HSE06+D3(BJ) predicts that HfSn2S4Se2 [Cm] (+2.4% biaxial strain in the (001) plane) has a computed min. direct gap of 1.302 eV, an E_strain of 11.96 meV atom⁻¹ and a direction-averaged in-plane stress σip (positive for tension) of 3.387 GPa.
r2SCAN+D3(BJ) predicts that TeOBr2 [Pca21] (remark: doubtful: it relaxed to a cell whose proportions differ from the given one's by over 8%) has a heat of formation of -0.74 eV atom⁻¹.
HISS+SOC predicts that CsNaOsO4 [#82] has a bulk modulus K of 16 GPa.
revTPSS gives In2Ge2ScGaSe6 [#5] (remark: doubtful: it includes the strain energy of another functional's geometry) a heat of formation of -0.59 eV atom⁻¹.
DFT-r2SCAN predicts that CuAgGa2Br8 [#5] has an average electron effective mass of 0.44 m_e.
DFT-r2SCAN predicts that Cu2ZrTe3 [#12] has a mean atomic volume of 25.5 A^3/atom.
r2SCAN+D3(BJ)-ATM predicts that Zr4GeSi [#97] has a computed E_gap of 0.00 eV.
r2SCAN+rVV10 gives FeZn2Cu [#123] a mean atomic volume of 12.4 A^3/atom.